gas-phase reaction AlMe2Br → AlMeBr + Me / PBE0-D3(BJ) / Al-L bond length in the reactant (L = leaving ligand, bound through C): 1.942 Å / cumulative Wiberg-Mayer bond order of the leaving ligand to the remaining fragment: 0.83 / relaxed force constant of the cleaved bond, before cleavage: 237 N/m / Bader charge of the leaving ligand in the reactant: -0.73 e / electronic dissociation energy to unrelaxed fragments: 380 kJ mol⁻¹
gas-phase reaction AlCl3(CO) → AlCl3 + CO / PBE0-D3(BJ) / Al-L bond length in the reactant (L = leaving ligand, bound through C): 2.172 Å / cumulative Wiberg-Mayer bond order of the leaving ligand to the remaining fragment: 0.45 / relaxed force constant of the cleaved bond, before cleavage: 65 N/m / Bader charge of the leaving ligand in the reactant: -0.02 e / electronic dissociation energy to unrelaxed fragments: 73 kJ mol⁻¹
the gas-phase reaction AlMe2Ph → AlMe2 + Ph / PBE0-D3(BJ) / Al-L bond length in the reactant (L = leaving ligand, bound through C): 1.953 Å / cumulative Wiberg-Mayer bond order of the leaving ligand to the remaining fragment: 0.81 / relaxed force constant of the cleaved bond, before cleavage: 239 N/m / Bader charge of the leaving ligand in the reactant: -0.77 e / electronic dissociation energy to unrelaxed fragments: 404 kJ mol⁻¹
the gas-phase reaction AlMe2 → AlMe + Me / PBE0-D3(BJ) / Al-L bond length in the reactant (L = leaving ligand, bound through C): 1.969 Å / cumulative Wiberg-Mayer bond order of the leaving ligand to the remaining fragment: 0.87 / relaxed force constant of the cleaved bond, before cleavage: 207 N/m / Bader charge of the leaving ligand in the reactant: -0.75 e / electronic dissociation energy to unrelaxed fragments: 246 kJ mol⁻¹